Computed values

Task: estimate the HSE06 result for CaMgPd2O6 in Amm2.
Answer: heat of formation -1.3 eV atom⁻¹

Q: What does vdW-DF-cx give for Ge4SSeTe2 in #160 (remark: doubtful: it includes the strain energy of another functional's geometry)?
A: The heat of formation is -0.2 eV atom⁻¹.

Q: What does PBEsol+D3 give for Se2Sr3Te in #164?
A: The heat of formation is -2.0 eV atom⁻¹.

Task: estimate the MACE-MPA-0 (machine-learned potential) result for BFe6Si2 in #189.
Answer: heat of formation -0.3 eV atom⁻¹

Task: estimate the SevenNet-0+D3(BJ) (machine-learned potential) result for Hf2S4Se2Ti in #8.
Answer: heat of formation -1.5 eV atom⁻¹

Q: What does PBEsol give for LaAuAl6 intermetallic in #123?
A: The heat of formation is -0.4 eV atom⁻¹.

Q: What does HSE06 give for Nb4WCr intermetallic in #123?
A: The heat of formation is 0.2 eV atom⁻¹.

Q: What does LDA give for Br6Ge2Pb in #12 (remark: doubtful: it includes the strain energy of another functional's geometry)?
A: The heat of formation is -0.9 eV atom⁻¹.

Q: What does optB86b-vdW give for Hf2TiSe3S3 in P1 (remark: doubtful: it includes the strain energy of another functional's geometry)?
A: The heat of formation is -1.5 eV atom⁻¹.

Task: estimate the r2SCAN+D3(BJ) result for Hf3ZrS5Te3 in P3m1.
Answer: heat of formation -1.5 eV atom⁻¹

Task: estimate the HSE06 result for Ir2RhNi intermetallic in #119.
Answer: heat of formation 0.1 eV atom⁻¹

Task: estimate the OFR2 result for Ta2Nb2Pt intermetallic in #8.
Answer: heat of formation -0.3 eV atom⁻¹